DFT results

formula  case  theory  remark  quadrupole coupling C_Q of ¹⁷O [MHz]  field-gradient asymmetry η
a-InGaZnO4  O atom (bonded to 2 In, 1 Ga and 1 Zn; 3.46 Å from the defect) at an O vacancy (charge 0; the missing O was bonded to 1 Ga and 3 Zn; nearest metals Zn at 1.7 Å, Zn at 1.8 Å, Ga at 1.8 Å, Zn at 2.6 Å and In at 3.4 Å)  r²SCAN  such values missed their lab check; a learned potential made the glass  3.07  0.38